Calculated properties

We ran optB88-vdW//r2SCAN+rVV10 on the reaction Ru(EtCp)2 → C14H17Ru* + H* (by C-H scission, on the surface's metal atoms; Ru(EtCp)2 = bis(ethylcyclopentadienyl)ruthenium) at a full inhibitor layer of butanethiol (bound by BuSH → C4H9S* + ½ H2; 5.7 per nm²), less one molecule per cell, on (2×2)-O/Ru(0001) with 1/4 ML of O at hcp sites (1.76 nm² periodic slab model) (remark: not checked against measurements; an unconfirmed saddle; the reference layer relaxed to a lower form) and found that its energy of the transition state with respect to the separated reactants is 1.16 eV, its ETS − EIS, with the adsorbed state as initial state (IS) is 1.97 eV and its ΔETS, inhibited minus uninhibited surface, each at its best site is 2.10 eV.

We ran r2SCAN+rVV10 on a full inhibitor layer of isopropanol (bound by iPrOH → C3H7O* + ½ H2) on bare Cu(111) slab (in-plane cell area 1.48 nm², areal density of 3.4 molecules/nm²) and found that its largest opening diameter after removal of the most weakly bound molecule is 3.7 Å, its covered area fraction (van der Waals spheres) is 0.80, its diameter of the widest gap between adsorbed molecules is 2.2 Å and its average adsorbate height above the surface (to the top atom of each molecule) is 4.3 Å.

When the reaction Mo(PhEt)2 → C16H19Mo* + H* (by C-H scission; Mo(PhEt)2 = bis(ethylbenzene)molybdenum) at a full inhibitor layer of aniline (bound by aniline → C6H6N* + ½ H2; 2.7 per nm²) on bare W(110) slab (surface cell area 1.48 nm², p = 10 Pa) is calculated with transition-state theory on r2SCAN+rVV10 (remark: not checked against measurements; with estimated vibrations), the Arrhenius activation energy of the reaction from the adsorbed state at 250 °C is 0.78 eV, the log10(ν / s⁻¹) of the reaction out of the adsorbed state at 250 °C is 11.6, the log10 of the forward rate constant from the adsorbed state (s⁻¹) at 250 °C is 4.1 and the common logarithm of the rate coefficient for the reverse process (per second) at 250 °C is 3.2.

We ran transition-state theory on optB88-vdW//r2SCAN+rVV10 on the reaction O-H* + Hf(NMe2)4 → O-Hf(NMe2)3* + HNMe2 (Hf(NMe2)4 = tetrakis(dimethylamido)hafnium) at a full inhibitor layer of benzotriazole (bound by benzotriazole + OH* → C6H4N3* + H2O; 4.2 per nm²) on amorphous HfO2 with 6.7 OH per nm² (1.19 nm² cell, gas at 10 Pa) (remark: not checked against measurements; a higher saddle may lie on the way; a surface atom is drawn up, over an unknown barrier; an unconfirmed saddle; one patch of a glass that a learned potential made; with estimated vibrations) and found that its log10 of the net rate per site in s⁻¹ at 150 °C, for this reaction in the absence of competing ones is -31.5, its log10 of the net rate per site in s⁻¹ at 250 °C, for this reaction in the absence of competing ones is -26.5 and its log10 of the net rate per site in s⁻¹ at 350 °C, for this reaction in the absence of competing ones is -23.1.

We ran transition-state theory on optB88-vdW//r2SCAN+rVV10 on the reaction MoCl5 → MoCl4* + Cl* at a full inhibitor layer of butanethiol (bound by BuSH → C4H9S* + ½ H2; 5.4 per nm²), less one molecule per cell, on bare Pt(111) slab (surface cell area 1.67 nm², p = 10 Pa) (remark: not checked against measurements; from a constrained structure, not a true saddle; the inhibitors move aside, over an unknown barrier; the product can fall back, so it assumes a further step that takes 1 s; with estimated vibrations) and found that its log10 of the net rate per site in s⁻¹ at 250 °C, for this reaction in the absence of competing ones is 0.4, its log10 of the net rate per site in s⁻¹ at 400 °C, for this reaction in the absence of competing ones is -2.6 and its log10 of the net rate per site in s⁻¹ at 550 °C, for this reaction in the absence of competing ones is -4.6.

When the reaction CH3O3S* + H2 → MeSO3H + H* at a full inhibitor layer of methanesulfonic acid (bound by MeSO3H → CH3SO3* + ½ H2; 5.9 per nm²) on bare Mo(110) slab (surface cell area 1.54 nm², p = 10 Pa) is calculated with transition-state theory on r2SCAN+rVV10 (remark: this method missed its lab check on layers' densities and losses; with estimated vibrations), the Ea for desorption of the gaseous product (Arrhenius, 250 °C) is 1.21 eV, the log10 of the frequency factor for desorption of the gaseous product in s⁻¹ at 250 °C is 17.6 and the log10 of the desorption rate constant of the gaseous product in s⁻¹ at 250 °C is 5.9.

When the reaction [C4H7O2]* + MoCl5 → Cl* + [C4H7O2]MoCl4* at a full inhibitor layer of butanoic acid (bound by nPrCOOH → C4H7O2* + ½ H2; 5.6 per nm²) on clean TiN(100) (1.78 nm² periodic slab model) is calculated with rev-vdW-DF2//r2SCAN+rVV10 (remark: not checked against measurements; from a constrained structure, not a true saddle; the adsorbed precursor is ionized, so this holds only at about one per cell), the ETS − EIS, with the adsorbed state as initial state (IS) is 3.83 eV.

We ran transition-state theory on rev-vdW-DF2//r2SCAN+rVV10 on the reaction Hf(NMe2)4 → Hf(NMe2)3* + NMe2* (Hf(NMe2)4 = tetrakis(dimethylamido)hafnium) at a full inhibitor layer of aniline (bound by aniline → C6H6N* + ½ H2; 3.0 per nm²) on bare Rh(111) slab (surface cell area 0.99 nm², p = 10 Pa) (remark: not checked against measurements; an unconfirmed saddle; its electronic state is in doubt; r2SCAN+rVV10's magnetism here may be an artefact; the inhibitors move aside, over an unknown barrier; the product can fall back, so it assumes a further step that takes 1 s; with estimated vibrations) and found that its log10 of the net rate per site in s⁻¹ at 150 °C, for this reaction in the absence of competing ones is -17.1, its log10 of the net rate per site in s⁻¹ at 250 °C, for this reaction in the absence of competing ones is -17.7 and its log10 of the net rate per site in s⁻¹ at 350 °C, for this reaction in the absence of competing ones is -18.1.

When the reaction MoOCl3* + H2 → MoHOCl2* + HCl on hydroxylated monoclinic ZrO2(-111), with 4.5 bridging OH per nm², carrying the product of O-H* + MoOCl4 → O-MoOCl3* + HCl (1.33 nm² cell) is calculated with ωB97M-V//r2SCAN+rVV10 (remark: not checked against measurements), the ETS − EIS, with the adsorbed state as initial state (IS) is 1.41 eV, the energy of the transition state with respect to the separated reactants is 1.21 eV, the adsorbed-product state energy with respect to the isolated reactants is 0.85 eV, the reaction energy to the fully separated products, referenced to the separated reactants is 0.93 eV and the by-product desorption energy is 0.08 eV.

We ran transition-state theory on optB88-vdW//r2SCAN+rVV10 on the reaction Mo(C6H6)(C6H6·H)* + H2 → Mo(C6H6·H)(H2)* + C6H6 (with the co-reactant's H-H bond parted) on methylated amorphous SiO2 (a model of SiOCH), with 2.8 Si-CH3 and 1.4 OH per nm², carrying the product of O-H* + Mo(C6H6)2 → O-Mo(C6H6)(C6H6·H)* (surface cell area 1.45 nm², p = 10 Pa) (remark: not checked against measurements; a lower path may exist; one patch of a glass that a learned potential made; the adsorbed product is no minimum; the slab may have a lower form) and found that its log10 of the net rate per site in s⁻¹ at 150 °C, for this reaction in the absence of competing ones is -5.4, its log10 of the net rate per site in s⁻¹ at 250 °C, for this reaction in the absence of competing ones is -3.7, its log10 of the net rate per site in s⁻¹ at 350 °C, for this reaction in the absence of competing ones is -2.5 and its log10 of the net rate per site in s⁻¹ at 450 °C, for this reaction in the absence of competing ones is -1.6.

We ran transition-state theory on optB88-vdW//r2SCAN+rVV10 on the reaction Hf(NMe2)4 → C8H23HfN4* + H* (by C-H scission; Hf(NMe2)4 = tetrakis(dimethylamido)hafnium) at a full inhibitor layer of trimethoxy(propyl)silane (bound by Si(nPr)(OMe)3 → SiC5H13O2* + CH3O*; 1.3 per nm²) on clean (001) surface of C54-type TiSi₂ (surface cell area 1.57 nm², p = 10 Pa) (remark: not checked against measurements; an unconfirmed saddle; the slab has a lower form; with estimated vibrations) and found that its Arrhenius activation energy of the reaction from the adsorbed state at 250 °C is 0.88 eV, its log10 of the forward rate constant from the adsorbed state (s⁻¹) at 250 °C is -0.4, its common logarithm of the rate coefficient for the reverse process (per second) at 250 °C is 12.0 and its log10 of the reactive sticking probability at 250 °C is -10.8.

We ran transition-state theory on r2SCAN+rVV10 on the reaction O-H* + Ru(EtCp)2 → O-Ru(EtCp)* + EtCpH (Ru(EtCp)2 = bis(ethylcyclopentadienyl)ruthenium) at a full inhibitor layer of 3-hexyne (bound by hexyne + H* → C6H11*; 2.7 per nm²) on amorphous WO3 with 4.1 OH per nm² (a model of tungsten's native oxide) (1.46 nm² cell, gas at 10 Pa) (remark: not checked against measurements; a higher saddle may lie on the way; a surface atom is drawn up, over an unknown barrier; an unconfirmed saddle; one patch of a glass that a learned potential made; with estimated vibrations) and found that its log10(ν / s⁻¹) of the reaction out of the adsorbed state at 250 °C is 13.2.

When HfCl4 adsorbed on Si(110), with one H on each top Si atom (1.25 nm² cell, gas at 10 Pa) is calculated with transition-state theory on ωB97M-V//r2SCAN+rVV10 (remark: not checked against measurements), the common logarithm of the fraction of sites occupied by the intact molecule at equilibrium at 250 °C, disregarding reactions is -8.7.

When the reaction HfCp(NMe2)3 → Hf(C5H5)(NMe2)2* + NMe2* (with further changes of bonds; HfCp(NMe2)3 = (cyclopentadienyl)tris(dimethylamido)hafnium) on non-crystalline InGaZnO₄ with 6.9 surface OH groups per square nanometer (surface cell area 1.16 nm², p = 10 Pa) is calculated with transition-state theory on rev-vdW-DF2//r2SCAN+rVV10 (remark: this method missed its lab check on sticking probabilities; a lower path may exist; crowded by its periodic images; one patch of a glass that a learned potential made; the slab has a lower form; with estimated vibrations), the log10 of the forward rate constant from the adsorbed state (s⁻¹) at 250 °C is 3.8.

We ran r2SCAN+rVV10 on tricarbonyl(trimethylenemethane)ruthenium adsorbed on bare amorphous Al₂O₃ substrate (1.11 nm² periodic slab model) (remark: one patch of a glass that a learned potential made; the adsorbed molecule has a nearly broken bond) and found that its minimum C(molecule)–Al(surface) distance is 2.02 Å, its minimum Ru(molecule)–O(surface) distance is 2.17 Å, its largest Ru-C bond stretch on adsorption is 53 % and its adsorbate net charge from Bader analysis is -0.11 e.

When HfCl4 adsorbed on a full inhibitor layer of aniline (bound by aniline → C6H6N* + H*; 1.7 per nm²), less one molecule per cell, on clean RuO₂(110) (1.18 nm² periodic slab model) is calculated with r2SCAN+rVV10 (remark: r2SCAN+rVV10's magnetism here may be an artefact), the minimum Cl(molecule)–Ru(surface) distance is 2.37 Å, the minimum Hf(molecule)–O(surface) distance is 2.06 Å, the Δz of the precursor's Hf from the undisturbed layer's top heavy atom, positive above it is -1.5 Å and the adsorbate net charge from Bader analysis is 0.09 e.

We ran optB88-vdW//r2SCAN+rVV10 on the reaction Si-H* + RuCp2 → Si-Ru(C5H5)* + CpH (with further changes of bonds; RuCp2 = bis(cyclopentadienyl)ruthenium) on Si0.5Ge0.5(100)-(2×1), with one H on each dimer atom (1.22 nm² cell) (remark: not checked against measurements; one random arrangement of the alloy; the gaseous product is hardly bound there) and found that its adsorbed-product state energy with respect to the isolated reactants is 0.82 eV.

When MoO2Cl2 adsorbed on a full inhibitor layer of butanethiol (bound by BuSH + OH* → C4H9S* + H2O; 5.8 per nm²), less one molecule per cell, on hydroxyl-covered hexagonal La₂O₃(0001) (OH coverage 10.0 nm⁻²) (1.20 nm² periodic slab model) is calculated with rev-vdW-DF2//r2SCAN+rVV10 (remark: not checked against measurements; the slab has a lower form; the surface has many forms, and lower ones may exist), the adsorption energy for molecular (undissociated) adsorption, negative if favourable is -0.49 eV.

When tetrakis(dimethylamido)hafnium adsorbed on a full inhibitor layer of phenol (bound by phenol → C6H5O* + H*; 1.7 per nm²), less one molecule per cell, on amorphous Si3N4 with 4.3 NH2 and 4.3 NH per nm² (1.16 nm² cell) is calculated with optB88-vdW//r2SCAN+rVV10 (remark: not checked against measurements; one patch of a glass that a learned potential made; the slab has a lower form), the adsorption energy for molecular (undissociated) adsorption, negative if favourable is -1.31 eV.